Computed values

MgCO₃ in Pnma by r²SCAN → stiffness coefficient c11 155 GPa, stiffness coefficient c12 59.0 GPa, stiffness coefficient c13 80.9 GPa, stiffness coefficient c22 210 GPa, stiffness coefficient c23 92.3 GPa, stiffness coefficient c33 191 GPa
VCr₂AlB₄ in Pmmm by r²SCAN → stiffness coefficient c11 549 GPa, stiffness coefficient c12 65.0 GPa, stiffness coefficient c13 88.5 GPa, stiffness coefficient c22 391 GPa, stiffness coefficient c23 85.9 GPa, stiffness coefficient c33 473 GPa
CsB3O5 in P212121 by r²SCAN → stiffness coefficient c11 39.4 GPa, stiffness coefficient c12 6.2 GPa, stiffness coefficient c13 31.4 GPa, stiffness coefficient c22 101 GPa, stiffness coefficient c23 19.8 GPa, stiffness coefficient c33 29.3 GPa
Sc6Au5Ga in Cmmm by r²SCAN → stiffness coefficient c44 37.9 GPa, stiffness coefficient c55 58.0 GPa, stiffness coefficient c66 31.3 GPa
NbCr in Pm3̄m by r²SCAN → stiffness coefficient c11 318 GPa, stiffness coefficient c12 109 GPa, stiffness coefficient c44 36.6 GPa
Y₂Fe₃ in Cmce by r²SCAN → stiffness coefficient c44 36.3 GPa, stiffness coefficient c55 49.3 GPa, stiffness coefficient c66 24.5 GPa
SrCa2SbO6 in P1 by r²SCAN → stiffness coefficient c24 -1.2 GPa, stiffness coefficient c25 -4.8 GPa, stiffness coefficient c26 10.0 GPa, stiffness coefficient c34 0.1 GPa, stiffness coefficient c35 9.9 GPa, stiffness coefficient c36 -6.1 GPa
Ti₂FeNiRh₂Al₂ in P4̄m2 by r²SCAN → stiffness coefficient c11 317 GPa, stiffness coefficient c12 87.9 GPa, stiffness coefficient c13 140 GPa, stiffness coefficient c33 298 GPa, stiffness coefficient c44 111 GPa, stiffness coefficient c66 10.8 GPa
Zr2Rh3Zn2 in C2/m by r²SCAN → stiffness coefficient c44 43.0 GPa, stiffness coefficient c55 62.3 GPa, stiffness coefficient c66 50.3 GPa, stiffness coefficient c15 19.4 GPa, stiffness coefficient c25 12.7 GPa, stiffness coefficient c35 19.8 GPa
Ba2YAlTe5 in Cmc21 by r2SCAN+rVV10 → stiffness coefficient c11 72.2 GPa, stiffness coefficient c12 18.8 GPa, stiffness coefficient c13 26.5 GPa, stiffness coefficient c22 43.0 GPa, stiffness coefficient c23 24.1 GPa, stiffness coefficient c33 45.8 GPa
Sr₂Ca₂Mn₃TiO₁₂ in Pm by r2SCAN+U → stiffness coefficient c11 314 GPa, stiffness coefficient c12 130 GPa, stiffness coefficient c13 127 GPa, stiffness coefficient c22 311 GPa, stiffness coefficient c23 116 GPa, stiffness coefficient c33 321 GPa
Rb3VS4 in Pnma by r2SCAN+rVV10 → stiffness coefficient c44 8.5 GPa, stiffness coefficient c55 9.6 GPa, stiffness coefficient c66 8.6 GPa
Ti₆C₂O₂N in C2/m by r²SCAN → stiffness coefficient c11 407 GPa, stiffness coefficient c12 127 GPa, stiffness coefficient c13 138 GPa, stiffness coefficient c22 404 GPa, stiffness coefficient c23 133 GPa, stiffness coefficient c33 353 GPa
V₂Co₃Ga₃ in Immm by r²SCAN → stiffness coefficient c44 84.6 GPa, stiffness coefficient c55 131 GPa, stiffness coefficient c66 100 GPa
Zr₄ZnO₂ in Cmcm by r²SCAN → stiffness coefficient c11 242 GPa, stiffness coefficient c12 127 GPa, stiffness coefficient c13 114 GPa, stiffness coefficient c22 221 GPa, stiffness coefficient c23 118 GPa, stiffness coefficient c33 278 GPa
HfWZn₄ in F4̄3m by r²SCAN → stiffness coefficient c11 291 GPa, stiffness coefficient c12 95.4 GPa, stiffness coefficient c44 101 GPa